Calculated properties

We ran r2SCAN ΔSCF on r2SCAN+rVV10 geometries on a surface Hf atom (bonded to 3 O and 4 F, and to I of the adsorbate; 1.9 Å below the adsorbate-free surface's top heavy atom) beside reacted HfI4 (split into HfI3 (on F) and I (on Hf)) on HfO2(-111) (monoclinic, fluorinated, F coverage 18.3 nm⁻²) (areal coverage of 0.76 per square nanometer) (remark: its lab check passed, but had no case like this; the surface is metastable, as it has a lower form; other products may be lower; less sure for a transition metal in a compound) and found that its Hf 4f7/2 initial-state shift vs. the substrate line is 0.63 eV.